Simulation summary

According to r²SCAN+rVV10, As4Cs2GeZn3 (C222) has a σ_abs/V for a small spherical nanoparticle in water at λ = 400–700 nm of 3.9 μm²/μm³ and a σ_abs/V for a small spherical nanoparticle in water at λ = 700–1350 nm of 0.89 μm²/μm³.
At the r²SCAN level, Au2GeLa (P6_3/mmc) shows a σ_abs/V for a small spherical nanoparticle in water at λ = 400–700 nm of 18 μm²/μm³ and a σ_abs/V for a small spherical nanoparticle in water at λ = 700–1350 nm of 6.1 μm²/μm³.